First-principles data

[r2SCAN+D3(BJ)] ordered W0.25Mo0.75Se0.75Te1.25 (Pm, no. 6), (001)-plane biaxial strain: -3%: mean density of states in a window of roughly ±0.4 eV centred on EF = 0.250 states/eV per atom, elastic strain energy = 25.53 meV per atom, mean in-plane normal stress in the tension-positive convention = -5.866 GPa
[GGA-PBEsol] RuCoNi2Si8 (R3m, no. 160): mean density of states in a window of roughly ±0.4 eV centred on EF = 0.277 states/eV per atom
[LAK] Nb3AsP2 (Cm, no. 8): mean density of states in a window of roughly ±0.4 eV centred on EF = 0.222 states/eV per atom
[GGA-PBE] EuSrO2 (P2/m, no. 10): mean density of states in a window of roughly ±0.4 eV centred on EF = 0.542 states/eV per atom, spin polarisation in the vicinity of the Fermi level = 81.59 %, largest atomic spin magnetic moment = 6.585 μB
[GGA-PBE] V3ReS8 (P-6m2, no. 187), pressurized to 0.5 GPa: mean density of states in a window of roughly ±0.4 eV centred on EF = 0.613 states/eV per atom, spin polarisation in the vicinity of the Fermi level = -10.74 %, largest atomic spin magnetic moment = 0.654 μB
[LDA] stannite-type Cu2CoSiS4: mean density of states in a window of roughly ±0.4 eV centred on EF = 0.461 states/eV per atom, largest atomic spin magnetic moment = 1.846 μB
[RPBE] CoSe (cobalt(II) selenide) (Cmcm, no. 63), (001)-plane biaxial strain: +2%: mean density of states in a window of roughly ±0.4 eV centred on EF = 0.900 states/eV per atom, largest atomic spin magnetic moment = 1.040 μB
[optB88-vdW] ordered Ba2MgInSi1.5Ge0.5 (Fmm2, no. 42), +0.5% uniaxial strain parallel to [001]: mean density of states in a window of roughly ±0.4 eV centred on EF = 0.454 states/eV per atom